Computed values

At the SevenNet-0 (machine-learned potential) level, Sc3GaN4 in P4/mmm shows a ΔHf of -1.50 eV atom⁻¹.
According to PET-OMat-S (machine-learned potential), a sheet of WNbS2Te2 has a ΔHf of -0.58 eV atom⁻¹.
At the GGA-PBEsol level, CuPt-type InAlP2 shows a ΔHf of -0.37 eV atom⁻¹.
At the BLYP level, VW3Si4 in Pmm2 (remark: doubtful: it includes the strain energy of another functional's geometry) shows a ΔHf of 0.14 eV atom⁻¹.
At the GGA-PBE level, CoNiSi in F-43m shows a ΔHf of -0.05 eV atom⁻¹.
According to GGA-PBEsol, Mg2Cd2SeTe3 in Amm2 (remark: doubtful: it includes the strain energy of another functional's geometry) has a ΔHf of -0.64 eV atom⁻¹.
At the SevenNet-l3i5 (machine-learned potential) level, PtNi3Ge2Si2 in Pm shows a ΔHf of -0.47 eV atom⁻¹.
At the GGA-PBEsol level, SnSiC2 in P6_3mc (remark: doubtful: it includes the strain energy of another functional's geometry) shows a ΔHf of 0.41 eV atom⁻¹.
According to PET-OMAD-S (machine-learned potential), L21 LuAu2In has a ΔHf of -0.64 eV atom⁻¹.
According to LDA, Ga4Te2SeS in P3m1 has a ΔHf of -0.45 eV atom⁻¹.
At the SevenNet-0 (machine-learned potential) level, Mn6PbGaC2 in P4/mmm shows a ΔHf of 0.00 eV atom⁻¹.
According to GGA-PBE, InGaPAs in P-4m2 has a ΔHf of -0.28 eV atom⁻¹.
At the GGA-PBEsol level, AgLi2N in P4/mmm shows a ΔHf of -0.15 eV atom⁻¹.
At the GGA-PBEsol level, a sheet of WMoSe4 shows a ΔHf of -0.53 eV atom⁻¹.
According to r²SCAN, In2GaAlS6 in P-6m2 has a ΔHf of -0.81 eV atom⁻¹.
At the PET-MAD-S 1.6 (machine-learned potential) level, Sc2GaN3 in Pm shows a ΔHf of -1.42 eV atom⁻¹.
According to GGA-PBEsol, Sc4HgPb in P-6m2 has a ΔHf of -0.42 eV atom⁻¹.
According to GGA-PBEsol, Hg3Zn3Ga2 in Amm2 has a ΔHf of 0.10 eV atom⁻¹.
At the MACE-MPA-0 (machine-learned potential) level, MnAgAl2 in P4/mmm shows a ΔHf of -0.18 eV atom⁻¹.
Experimentally, ZrC (Fm-3m) has a formation enthalpy of -47.7 kcal/mol, or -1.03 eV/atom (cubic). At the GGA-PBE level, rocksalt ZrC shows a ΔHf of -0.93 eV atom⁻¹.
At the GGA-PBE level, CdGe2SiS5 in Cm shows a ΔHf of -0.28 eV atom⁻¹.
According to MACE-MPA-0 (machine-learned potential), CuInO2 in P4mm has a ΔHf of -0.88 eV atom⁻¹.
According to SevenNet-0 (machine-learned potential), YLuSc2O6 in P-6m2 has a ΔHf of -3.59 eV atom⁻¹.
At the MACE-MPA-0 (machine-learned potential) level, HfZrS4 in Pc shows a ΔHf of -1.44 eV atom⁻¹.